Computed values

| Crystal | Space group | Case | Theory | Result | expt. |
|---|---|---|---|---|---|
| TiBaSe2S | Cmc21 | - | HSE06 | theoretical smallest valence-to-conduction band separation at the same k-point 0.29 eV | - |
| Hg7O6F2 | C2 | - | r2SCAN+rVV10 | volume per atom 15.9 Å3/atom | - |
| Ac4C2Br5 | Immm | - | r2SCAN+rVV10 | magnetic moment per atom 0.00 μ_B/atom | - |
| MoH2S2 | P-6m2 | - | r2SCAN+rVV10 | volume per atom 15.5 Å3/atom | - |
| KBeSb | P-6m2 | - | r²SCAN | ΔH_f -0.36 eV/atom | - |
| KLi2Be3P3 | C2/m | - | r²SCAN | mass density 1.82 g/cm³; signed distance to the hull of all other phases (positive above) 59 meV/atom; E_coh 3.42 eV/atom | - |
| edgarite (Nb3FeS6) | - | - | PBE | largest atom-resolved magnetic moment 0.70 μB; magnetization 0.00 T; magnitude of the spin polarisation of the Fermi-level density of states 0.0 %; E(lowest non-FM order) − E(FM) -10 meV per magnetic atom | ordered moment = 3.8 μB (for Fe, 4.2 K) |
| O3-NaCrO2 | R-3m | start: HSE06 | G₀W₀@HSE06 | HSE06+G0W0 band gap 5.68 eV; minimum spin-conserving direct band gap (HSE06+G0W0) 5.69 eV; CBM exchange splitting (G0W0, HSE06 starting point) 0.00 eV; splitting between majority- and minority-spin valence band edges in HSE06-based G0W0 0.00 eV | - |